Simulation summary

rev-vdW-DF2 run on α-cristobalite SiO2(101) with 4.9 single silanols per nm², band of the O-H stretch of OH bonded to Hf (the 2nd highest in wavenumber of 3 such; one mode per cell) at the reacting site before the step Hf-O-H* + SiMe3(NMe2) → Hf-O-SiMe3* + HNMe2 (earlier: HfCl4 binds at O-H and loses Cl as HCl, then H2O replaces the grafted group's Cl with OH, releasing HCl (three times)), 1.6 nm² cell (remark: such values missed their lab check in r2SCAN+rVV10) finished: vibrational frequency in the harmonic approximation = 3728 cm-1